Ga7AlAs8 (F-43m), interstitial Mo, an ordered alloy / HSE06 (remark: a lower state may be missing; a further charge may be stable; this method missed its lab check) / maximum stable charge state, q_max 2 e / lowest stable charge state 0.00 e
cubic La2O3, lead at the lanthanum position, on the 8a site with 6 O neighbours at a mean 2.45 Å / r2SCAN with HSE06 band edges (remark: this method missed its lab check) / maximum stable charge state, q_max 1 e / lowest stable charge state -3 e
4H-SiC, phosphorus interstitial defect / HSE06 (remark: a lower state may be missing; the guest may have taken a host atom's site; a further charge may be stable; this method missed its lab check) / maximum stable charge state, q_max 5 e
luzonite Ga0.75Al0.25As (P-43m), niobium at the aluminum position, an ordered alloy / DD-RSH-CAM (remark: a charge may not be stable) / maximum stable charge state, q_max 2 e
fluorine occupying one sulfur site in a single layer of 2H-MoS2 in vacuum with both in-plane lattice constants expanded by 2% / HSE06 / highest thermodynamically stable charge state 1 e / most negative stable charge state 0.00 e
cubic ordered ZnSe0.25S0.75 (P-43m), fluorine interstitial defect, an ordered alloy / r2SCAN with HSE06 band edges (remark: a lower state may be missing) / maximum stable charge state, q_max 1 e / lowest stable charge state -1 e
orthorhombic Sb2Se3 (Pnma), Zr on Sb's site, on the 4c site with 5 Se neighbours at a mean 2.84 Å / r2SCAN+rVV10 with HSE06 band edges (remark: this method missed its lab check) / maximum stable charge state, q_max 1 e / lowest stable charge state -1 e
cubic ordered Mg0.75Cd0.25Te (P-43m), gadolinium at the magnesium position, an ordered alloy / HSE06 (remark: the carriers may be the host's own; this method missed its lab check) / maximum stable charge state, q_max 1 e
cubic ordered Mg0.125Zn0.875Se (F-43m), boron at the magnesium position, an ordered alloy / DD-RSH-CAM (remark: a charge may not be stable; a further charge may be stable; this method missed its lab check) / maximum stable charge state, q_max 1 e / lowest stable charge state -1 e
monoclinic ordered Ga0.125Al0.875N (Cm), iridium at the aluminum position, an ordered alloy, on the 4b site with 4 N neighbours at a mean 1.89 Å / DD-RSH-CAM / maximum stable charge state, q_max 2 e / lowest stable charge state -3 e
cubic ordered Ga0.25Al0.75P (P-43m), tantalum at the gallium position, an ordered alloy / r2SCAN with HSE06 band edges / maximum stable charge state, q_max 2 e / lowest stable charge state 0.00 e
tetragonal ordered Ga0.5Al0.5Sb (P-4m2), chlorine interstitial defect, an ordered alloy / DD-RSH-CAM (remark: a lower state may be missing; this method missed its lab check) / maximum stable charge state, q_max 1 e / lowest stable charge state -1 e
tetragonal ZrSiO4 (I4_1/amd), gold at the zirconium position / HSE06 (remark: a charge may not be stable; the carriers may be the host's own) / maximum stable charge state, q_max 3 e
rock salt PbSe (Fm-3m), indium at the lead position / r2SCAN+rVV10 with HSE06 band edges (remark: this method missed its lab check) / maximum stable charge state, q_max 1 e / lowest stable charge state -1 e
ZnTe, palladium at the zinc position / DD-RSH-CAM / maximum stable charge state, q_max 1 e / lowest stable charge state -2 e
CuAu-ordered Ga0.5Al0.5As (P-4m2), strontium at the aluminum position, an ordered alloy / DD-RSH-CAM (remark: a lower state may be missing; a charge may not be stable; a further charge may be stable; this method missed its lab check) / maximum stable charge state, q_max 1 e
cubic Sc2O3, magnesium at the scandium position, on the 24d site with 6 O neighbours at a mean 2.12 Å / HSE06 (remark: a further charge may be stable; not checked against measurements) / maximum stable charge state, q_max 1 e
argutite (GeO2), niobium at the germanium position / HSE06 (remark: a further charge may be stable; this method missed its lab check) / maximum stable charge state, q_max 1 e / lowest stable charge state 0.00 e
GaSb, silver interstitial defect / HSE06 (remark: a lower state may be missing; this method missed its lab check) / maximum stable charge state, q_max 1 e / lowest stable charge state 0.00 e
MgAl2O4 spinel (Fd-3m), tungsten at the magnesium position / DD-RSH-CAM (remark: a further charge may be stable) / maximum stable charge state, q_max 4 e / lowest stable charge state -2 e
ferroelectric LiTaO3 (R3c), Br on O's site / r2SCAN with HSE06 band edges (remark: a further charge may be stable; this method missed its lab check) / maximum stable charge state, q_max 5 e / lowest stable charge state 0.00 e
Y3Al5O12 garnet, chromium interstitial defect / HSE06 (remark: a lower state may be missing; a further charge may be stable; this method missed its lab check) / maximum stable charge state, q_max 4 e / lowest stable charge state 0.00 e
rhombohedral BaTiO3 (R3m), P on O's site / r2SCAN with HSE06 band edges (remark: this method missed its lab check) / maximum stable charge state, q_max 7 e / lowest stable charge state -1 e
cubic ordered In0.25Al0.75As (P-43m), potassium at the aluminum position, an ordered alloy / HSE06 (remark: a further charge may be stable) / maximum stable charge state, q_max 1 e / lowest stable charge state -2 e